r2SCAN+U run on V₂O₃F₃ in P1, No. 1 finished: hole effective mass along the b axis = 21 m0